First-principles data

formula & symmetry & case & theory & remark & result \\
\hline
ZrAs$_2$S$_6$ & #84 & - & PBEsol & doubtful: it includes the strain energy of another functional's geometry & ΔE$_f$ -0.53 eV atom⁻¹ \\
orthorhombic tritantalum pentanitride(001) surface & - & 20.7 Å slab & PBE0@PBE & - & calculated lowest direct bandgap 3.241 eV \\
Si$_2$P$_2$O(010) surface & #36 & 12.7 Å slab & PBE0@PBE & - & ionization potential 5.99 eV \\
TiTaNbC3 & P3m1 & - & PBEsol & - & elastic constant C$_{33}$ 548.2 GPa; elastic constant C$_{44}$ 243.4 GPa \\
Cs2FCl & R-3m & neutral F vacancy, under -1.2% of biaxial strain in the (0001) plane (on the ordered crystal's own axes), 28-atom cell & PBEsol & - & maximum local spin moment 0.017 μB \\
Cd2AlGa3Se8 & C2 & - & PBEsol & - & mean atomic volume 25.3 Å³/atom \\
L21 MnCo$_2$Ge(110) surface & - & 8.0 Å slab & PBEsol & - & magnetic moment 1.13 Bohr magnetons per atom \\
Zn$_2$NCl & #160 & - & PET-OMAD-S+D3(BJ) (machine-learned potential) & - & isotropic shear modulus μ (Hill approximation) 14.54 GPa; E$_{VRH}$ 40.29 GPa; elastic constant C$_{11}$ 140.6 GPa; elastic constant C$_{12}$ 82.39 GPa; elastic constant C$_{13}$ 21.24 GPa; elastic constant C$_{33}$ 64.77 GPa \\
HfTiS$_2$Se$_2$ & #164 & - & vdW-DF-cx & doubtful: it includes the strain energy of another functional's geometry & ΔE$_f$ -1.42 eV atom⁻¹ \\
SiSn & P3m1 & Ge substituting for Si (next to 4 Si), 1 in 12 & r²SCAN+rVV10 & - & density of states within about 0.4 eV of the Fermi energy 0.142 states/eV per atom \\
3R-calcium disilicide & - & Ga dopant on a Si site, substitution level 1/32 & PET-OMAD-S (machine-learned potential) & - & substitutional energy 0.20 eV \\
intermetallic MnCoPdNi(110) surface & #25 & 8.6 Å slab & SevenNet-0 (machine-learned potential) & - & surface energy σ 1.16 J/m² \\
Hf$_3$S$_4$Se$_2$ & #12 & free-standing 2D crystal, 2L & PBE+D3(BJ) & - & ionization potential 5.82 eV \\
AuCd-type MoPt(001) surface & - & 19.7 Å slab & r²SCAN+rVV10 & - & density of states within about 0.2 eV of the Fermi energy 0.718 states/eV per atom \\
Y$_2$LuScO$_6$ (yttrium lutetium scandium oxide) & #156 & F dopant on an O site (next to 1 Lu and 3 Y), substitution level 1/18 & PBE & - & lattice parameter a 3.588 Å; unit-cell edge length c 11.63 Å; mean distance between the dopant and its 4 nearest neighbours 2.327 Å; change in cell volume per atom 1.166 % \\
Al$_2$AsSb & #1 & Si dopant on an As site (site 3 of 3), substitution level 1/6 & PBE & - & substitutional energy 1.61 eV \\